Calculated properties

Task: estimate the DFT-HSE06 result for Pt$_{5}$Cu$_{4}$ (I4/mmm, No. 139).
Answer: theoretical band gap 0.00 eV

Task: estimate the DFT-PBEsol result for YTaAs (I4/mmm, No. 139) (+2.25% equibiaxial strain in (001)).
Answer: theoretical band gap 0.00 eV

Task: estimate the DD-r²SCANH result for Ba$_{2}$CaS$_{3}$ (Immm, No. 71).
Answer: theoretical band gap 3.67 eV

Q: What does DFT-HSE06 give for Ba$_{3}$Pt$_{3}$Al$_{2}$ZnIn$_{3}$ (Cm, No. 8)?
A: The theoretical band gap is 0.00 eV.

Task: estimate the DFT-r2SCAN result for normal spinel MgAl$_{2}$O$_{4}$ (ε_[111] = +2.4%, uniaxial).
Answer: theoretical band gap 5.95 eV

Task: estimate the HSE06+D3(BJ) result for 3R-MoS$_{2}$ (R3m, No. 160) (ε_[0001] = +3%, uniaxial).
Answer: theoretical band gap 1.60 eV

Task: estimate the MGGAC result for MgCdHg$_{2}$S$_{4}$ (Cm, No. 8).
Answer: theoretical band gap 1.48 eV

Task: estimate the DFT-r2SCAN result for Ti$_{2}$Rh$_{2}$BiAs (P$\bar{4}$m2, No. 115).
Answer: theoretical band gap 0.90 eV